Formula  Symmetry  Case  Method  Result
orthorhombic HgSn2PbTe4  Cmmm  -  DFT (LDA)  density of states within about 0.4 eV of the Fermi level 0.277 states/eV per atom
triclinic Al4MoNb3  P-1  -  DFT-r2SCAN  density of states within about 0.4 eV of the Fermi level 0.662 states/eV per atom
Mn2Pd12BiSb  I4/mmm  spins alternating (101) planes  DFT-PBEsol  density of states within about 0.4 eV of the Fermi level 0.719 states/eV per atom; largest spin moment on one atom 3.914 μB; energy relative to the ferromagnetic start 37.36 meV per Mn atom
tetragonal SnMnMg  P4/nmm  ↑↓↑↓ spin stacking of (110) planes  DFT-PBEsol  density of states within about 0.4 eV of the Fermi level 0.776 states/eV per atom; largest spin moment on one atom 3.070 μB; energy relative to the ferromagnetic start 86.69 meV per Mn atom
tetragonal GaAlPt10As2  I4/mmm  -  SCAN  density of states within about 0.4 eV of the Fermi level 0.230 states/eV per atom
Mo2Re2S3Te5  P3m1  at 1 GPa  DFT-r2SCAN  density of states within about 0.4 eV of the Fermi level 0.363 states/eV per atom; spin polarisation near the Fermi level 22.61 %; largest spin moment on one atom 0.716 μB
trigonal Al7Ir5  P3m1  cell parameters taken from Ir5Co7  DFT-PBEsol  density of states within about 0.4 eV of the Fermi level 0.411 states/eV per atom
orthorhombic IrTi2WO8  Cmm2  -  DFT-PBEsol  density of states within about 0.4 eV of the Fermi level 0.197 states/eV per atom
Mo2InGaO8  Imm2  at 7.5 GPa  LAK  density of states within about 0.4 eV of the Fermi level 0.201 states/eV per atom; spin polarisation near the Fermi level 91.91 %; largest spin moment on one atom 1.270 μB
orthorhombic RuHfGe  Pnma  -  AM05  density of states within about 0.4 eV of the Fermi level 0.442 states/eV per atom
orthorhombic Al4Ni2CoIr  Pmm2  -  rMS-RPBEl  density of states within about 0.4 eV of the Fermi level 0.458 states/eV per atom
Ag2CdPbSSe3  Amm2  -  PBEsol+D3(BJ)  density of states within about 0.4 eV of the Fermi level 0.488 states/eV per atom